Relaxed structures from a DFT study of Rh on Mg's site in MgZnO2 (Pmc21)

They can include metastable forms and reference structures, such as a clean host or a free molecule. Learned potentials proposed many of the starting structures, and made any amorphous part.

A periodic cell (Mg15O32RhZn16, charge +3), relaxed in HSE06:
64
Lattice="-6.5291 5.614 5.1527 -6.5291 5.614 -5.1527 -6.5291 -5.614 5.1527" pbc="T T T"
Mg -6.528 4.558 -2.58
Mg -9.784 4.663 -2.554
O -8.156 3.761 -1.964
O -4.901 3.761 -1.964
O -9.783 6.532 -1.932
Mg -9.71 0.907 -0.052
Mg -3.347 0.907 -0.052
Zn -11.44 3.916 -0.066
Zn -11.234 9.253 -0.074
Mg -6.528 0.981 0.014
Zn -8.15 3.74 0.029
Zn -4.907 3.739 0.029
Mg -13.057 6.592 0.025
Mg -9.786 6.554 0.056
Rh -13.057 0.933 0.342
O -11.481 1.831 0.497
O -13.057 10.351 0.492
O -8.176 1.868 0.608
O -4.881 1.868 0.608
O -13.057 4.696 0.641
O -9.804 4.666 0.606
O -11.423 7.482 0.618
O -6.528 4.711 0.674
O -13.057 0.927 2.43
Mg -9.802 -0.951 2.599
Mg -6.528 -0.931 2.554
Zn -8.145 1.845 2.584
Zn -4.912 1.845 2.584
Mg -13.057 4.676 2.624
Mg -9.803 4.654 2.566
Zn -14.68 7.485 2.606
Zn -11.434 7.485 2.606
Zn -14.782 1.917 2.668
Zn -11.333 1.917 2.668
Mg -6.528 4.631 2.684
O -8.15 -1.852 3.161
O -4.906 -1.852 3.16
O -9.802 0.919 3.22
O -6.528 0.916 3.209
O -14.687 3.743 3.195
O -11.428 3.743 3.196
O -8.183 3.738 3.165
O -4.873 3.738 3.165
O -16.319 6.52 3.164
O -13.057 6.547 3.198
O -9.795 6.52 3.164
Zn -8.146 -1.698 5.087
Zn -8.352 3.639 5.079
Mg -9.8 0.94 5.209
Zn -14.667 3.757 5.197
Zn -11.448 3.757 5.197
Mg -13.057 0.956 5.421
O -8.104 -3.783 5.649
O -13.057 4.716 5.748
O -9.782 -0.948 5.759
O -14.682 1.865 5.796
O -11.433 1.865 5.796
O -8.162 1.868 5.771
O -16.323 4.705 5.78
O -9.792 4.705 5.78
Mg -9.782 -0.96 7.719
Zn -14.714 1.884 7.816
Zn -11.4 1.884 7.816
O -13.057 0.919 8.613

A periodic cell (Mg15O32RhZn16, charge +2, net moment 1 μB), relaxed in HSE06 with forces of up to 0.15 eV/Å left:
64
Lattice="-6.5291 5.614 5.1527 -6.5291 5.614 -5.1527 -6.5291 -5.614 5.1527" pbc="T T T"
Mg -6.526 4.6 -2.614
Mg -9.789 4.664 -2.549
O -8.142 3.773 -1.969
O -4.912 3.773 -1.967
O -9.811 6.531 -1.921
Mg -9.689 0.894 -0.051
Mg -3.372 0.898 -0.052
Mg -6.53 0.957 0.009
Zn -8.144 3.744 0.029
Zn -4.911 3.745 0.031
Zn -11.418 3.806 -0.033
Mg -13.056 6.559 0.023
Zn -11.309 9.312 -0.045
Mg -9.805 6.559 0.059
Rh -13.069 1.022 0.362
O -11.328 1.809 0.536
O -13.041 10.363 0.504
O -8.15 1.867 0.605
O -4.911 1.869 0.605
O -13.056 4.654 0.628
O -9.8 4.67 0.606
O -11.44 7.496 0.611
O -6.528 4.727 0.673
O -13.063 0.969 2.474
Mg -9.794 -0.949 2.604
Mg -6.527 -0.948 2.572
Zn -14.824 1.917 2.617
Zn -11.299 1.913 2.612
Zn -8.136 1.859 2.588
Zn -4.923 1.859 2.587
Mg -13.057 4.653 2.612
Mg -9.798 4.652 2.568
Zn -14.671 7.495 2.597
Zn -11.444 7.496 2.596
Mg -6.527 4.678 2.692
O -8.155 -1.863 3.165
O -4.899 -1.864 3.168
O -9.779 0.918 3.23
O -6.529 0.908 3.207
O -14.695 3.742 3.195
O -11.42 3.739 3.194
O -8.171 3.751 3.168
O -4.881 3.752 3.165
O -16.305 6.523 3.152
O -13.058 6.53 3.19
O -9.812 6.522 3.151
Zn -8.169 -1.796 5.115
Zn -8.264 3.702 5.11
Mg -9.782 0.952 5.21
Zn -14.673 3.739 5.192
Zn -11.436 3.74 5.191
Mg -13.057 0.96 5.332
O -8.272 -3.783 5.691
O -9.787 -0.936 5.757
O -14.681 1.849 5.786
O -11.436 1.851 5.788
O -8.143 1.884 5.764
O -16.309 4.686 5.783
O -13.054 4.695 5.757
O -9.797 4.689 5.781
Mg -9.785 -0.959 7.718
Zn -14.708 1.871 7.813
Zn -11.41 1.871 7.815
O -13.06 0.96 8.616

A periodic cell (Mg15O32RhZn16, charge +1, net moment 4 μB), relaxed in HSE06 with forces of up to 0.27 eV/Å left:
64
Lattice="-6.5291 5.614 5.1527 -6.5291 5.614 -5.1527 -6.5291 -5.614 5.1527" pbc="T T T"
Mg -9.786 4.661 -2.58
Mg -6.526 4.646 -2.526
O -8.165 3.75 -1.983
O -4.887 3.75 -1.983
O -9.797 6.531 -1.977
Mg -9.729 0.929 -0.026
Mg -3.324 0.928 -0.026
Rh -13.058 1.002 0.048
Mg -6.526 0.96 -0.002
Zn -8.157 3.74 0.002
Zn -4.895 3.74 0.002
Zn -11.41 3.808 -0.016
Mg -13.055 6.57 0.001
Mg -9.793 6.566 -0.002
Zn -11.381 9.322 -0.017
O -11.33 1.886 0.608
O -8.148 1.865 0.597
O -4.904 1.866 0.596
O -13.055 4.686 0.603
O -9.784 4.697 0.604
O -6.526 4.706 0.585
O -11.422 7.465 0.593
O -13.05 10.247 0.636
Mg -9.796 -0.953 2.572
Mg -6.526 -0.954 2.57
Zn -8.146 1.867 2.58
Zn -4.906 1.867 2.579
Mg -6.527 4.637 2.554
Mg -13.055 4.664 2.579
Mg -9.783 4.659 2.573
Zn -14.679 7.485 2.578
Zn -11.431 7.485 2.577
Zn -14.709 1.882 2.65
Zn -11.401 1.883 2.653
O -8.16 -1.859 3.166
O -4.892 -1.86 3.167
O -13.056 0.929 3.155
O -9.784 0.917 3.177
O -6.526 0.911 3.184
O -14.691 3.762 3.16
O -11.42 3.762 3.161
O -8.153 3.755 3.167
O -4.899 3.755 3.166
O -16.323 6.533 3.166
O -13.055 6.533 3.177
O -9.788 6.533 3.166
Zn -8.172 -1.802 5.134
Mg -13.055 0.962 5.144
Zn -8.197 3.711 5.138
Mg -9.788 0.954 5.152
Zn -14.677 3.753 5.15
Zn -11.432 3.753 5.151
O -14.688 1.865 5.724
O -11.422 1.865 5.726
O -8.158 1.853 5.746
O -8.253 -3.722 5.754
O -9.799 -0.915 5.756
O -16.318 4.691 5.752
O -13.055 4.701 5.752
O -9.791 4.691 5.752
Mg -9.798 -0.954 7.725
Zn -14.734 1.901 7.693
Zn -11.38 1.9 7.695
O -13.058 0.935 8.276

A periodic cell (Mg15O32RhZn16, charge +3), relaxed in DD-RSH-CAM with forces of up to 0.27 eV/Å left:
64
Lattice="-6.5291 5.614 5.1527 -6.5291 5.614 -5.1527 -6.5291 -5.614 5.1527" pbc="T T T"
Mg -6.528 4.57 -2.582
Mg -9.781 4.672 -2.556
O -8.153 3.77 -1.971
O -4.904 3.77 -1.97
O -9.776 6.535 -1.93
Mg -9.7 0.89 -0.052
Mg -3.356 0.89 -0.052
Zn -11.442 3.927 -0.067
Zn -11.234 9.254 -0.076
Mg -6.528 0.971 0.01
Zn -8.156 3.734 0.03
Zn -4.9 3.734 0.03
Mg -13.057 6.594 0.02
Mg -9.784 6.547 0.054
Rh -13.057 0.932 0.338
O -11.494 1.811 0.488
O -13.057 10.372 0.502
O -8.175 1.857 0.602
O -4.881 1.857 0.602
O -13.057 4.709 0.641
O -9.804 4.67 0.61
O -11.419 7.475 0.61
O -6.528 4.701 0.683
O -13.057 0.924 2.382
Mg -9.804 -0.942 2.596
Mg -6.528 -0.922 2.555
Zn -8.15 1.845 2.583
Zn -4.907 1.845 2.583
Mg -13.057 4.685 2.618
Mg -9.806 4.661 2.566
Zn -14.678 7.486 2.602
Zn -11.437 7.486 2.602
Zn -14.77 1.916 2.656
Zn -11.344 1.915 2.656
Mg -6.528 4.627 2.686
O -8.154 -1.839 3.16
O -4.903 -1.839 3.16
O -9.809 0.921 3.222
O -6.528 0.919 3.21
O -14.684 3.745 3.192
O -11.43 3.745 3.191
O -8.186 3.742 3.161
O -4.871 3.742 3.162
O -16.314 6.52 3.174
O -13.057 6.546 3.2
O -9.8 6.52 3.174
Zn -8.143 -1.688 5.085
Zn -8.352 3.64 5.077
Mg -9.802 0.933 5.206
Zn -14.663 3.756 5.199
Zn -11.451 3.756 5.199
Mg -13.057 0.946 5.484
O -8.091 -3.804 5.641
O -9.782 -0.944 5.763
O -14.683 1.858 5.805
O -11.432 1.858 5.806
O -8.167 1.861 5.763
O -16.318 4.699 5.782
O -13.057 4.715 5.756
O -9.797 4.699 5.782
Mg -9.78 -0.953 7.718
Zn -14.726 1.891 7.831
Zn -11.389 1.891 7.831
O -13.057 0.912 8.621

A periodic cell (Mg15O32RhZn16, charge +2, net moment 1 μB), relaxed in DD-RSH-CAM with forces of up to 0.22 eV/Å left:
64
Lattice="-6.5291 5.614 5.1527 -6.5291 5.614 -5.1527 -6.5291 -5.614 5.1527" pbc="T T T"
Mg -6.524 4.611 -2.62
Mg -9.783 4.675 -2.553
O -8.137 3.779 -1.979
O -4.913 3.78 -1.976
O -9.8 6.534 -1.925
Mg -9.687 0.884 -0.043
Mg -6.531 0.947 0.009
Mg -3.373 0.898 -0.041
Zn -8.144 3.742 0.027
Zn -4.908 3.745 0.029
Zn -11.414 3.828 -0.034
Mg -13.057 6.559 0.022
Zn -11.3 9.306 -0.044
Mg -9.796 6.558 0.05
Rh -13.073 1.003 0.337
O -11.349 1.788 0.506
O -13.027 10.36 0.5
O -8.151 1.861 0.601
O -4.916 1.863 0.601
O -13.055 4.661 0.63
O -9.793 4.677 0.613
O -11.434 7.482 0.605
O -6.528 4.712 0.694
O -13.067 0.965 2.4
Mg -9.796 -0.94 2.6
Mg -6.524 -0.937 2.574
Zn -14.812 1.918 2.585
Zn -11.319 1.908 2.587
Zn -8.143 1.855 2.588
Zn -4.917 1.856 2.587
Mg -16.311 4.663 2.569
Mg -13.056 4.66 2.609
Mg -9.799 4.662 2.572
Zn -14.671 7.491 2.595
Zn -11.446 7.492 2.594
Mg -6.526 4.659 2.705
O -8.157 -1.845 3.165
O -4.892 -1.848 3.171
O -9.794 0.923 3.224
O -6.53 0.912 3.211
O -14.692 3.742 3.187
O -11.42 3.736 3.181
O -8.176 3.751 3.171
O -4.874 3.752 3.164
O -16.298 6.521 3.17
O -13.058 6.529 3.194
O -9.82 6.52 3.171
Zn -8.175 -1.781 5.117
Zn -8.273 3.692 5.11
Mg -9.791 0.946 5.201
Zn -14.669 3.737 5.189
Zn -11.437 3.74 5.187
Mg -13.058 0.95 5.465
O -8.264 -3.777 5.663
O -9.794 -0.928 5.765
O -14.684 1.85 5.805
O -11.431 1.853 5.803
O -8.151 1.871 5.758
O -16.302 4.684 5.785
O -13.052 4.692 5.763
O -9.798 4.689 5.782
Zn -14.73 1.884 7.836
Zn -11.391 1.881 7.837
O -13.06 0.951 8.596

A periodic cell (Mg15O32RhZn16, charge +3), relaxed in r2SCAN with forces of up to 0.49 eV/Å left:
64
Lattice="-6.5291 5.614 5.1527 -6.5291 5.614 -5.1527 -6.5291 -5.614 5.1527" pbc="T T T"
Mg -6.528 4.56 -2.583
Mg -9.79 4.659 -2.551
O -8.157 3.758 -1.97
O -4.899 3.758 -1.971
O -9.793 6.528 -1.931
Zn -11.437 3.88 -0.057
Zn -11.262 9.264 -0.066
Mg -9.72 0.918 -0.049
Mg -3.337 0.917 -0.049
Mg -6.528 0.981 0.018
Zn -8.146 3.746 0.02
Zn -4.91 3.747 0.02
Mg -13.057 6.577 0.025
Mg -9.794 6.558 0.053
Rh -13.057 0.918 0.354
O -11.467 1.857 0.518
O -13.058 10.312 0.496
O -8.177 1.874 0.608
O -4.88 1.874 0.607
O -13.057 4.682 0.643
O -9.805 4.668 0.608
O -11.431 7.483 0.621
O -6.528 4.726 0.66
O -13.057 0.932 2.481
Mg -9.796 -0.955 2.601
Mg -6.528 -0.935 2.56
Zn -8.142 1.851 2.587
Zn -4.915 1.851 2.586
Mg -13.057 4.672 2.628
Mg -9.798 4.651 2.571
Zn -14.683 7.478 2.612
Zn -11.431 7.478 2.612
Zn -14.792 1.921 2.67
Zn -11.323 1.921 2.671
Mg -6.528 4.645 2.664
O -8.148 -1.862 3.159
O -4.909 -1.863 3.159
O -9.792 0.914 3.222
O -6.528 0.914 3.211
O -8.173 3.744 3.163
O -4.883 3.745 3.163
O -14.689 3.75 3.197
O -11.424 3.751 3.198
O -16.329 6.519 3.163
O -13.057 6.543 3.203
O -9.784 6.519 3.162
Zn -8.149 -1.734 5.095
Zn -8.325 3.65 5.087
Mg -9.792 0.945 5.206
Zn -14.675 3.76 5.199
Zn -11.441 3.759 5.199
Mg -13.058 0.966 5.336
O -8.119 -3.758 5.669
O -9.78 -0.946 5.761
O -14.682 1.861 5.78
O -11.433 1.861 5.781
O -8.154 1.869 5.774
O -16.333 4.711 5.782
O -13.058 4.716 5.754
O -9.783 4.711 5.782
Mg -9.787 -0.964 7.724
Zn -14.703 1.877 7.794
Zn -11.411 1.877 7.794
O -13.057 0.925 8.618
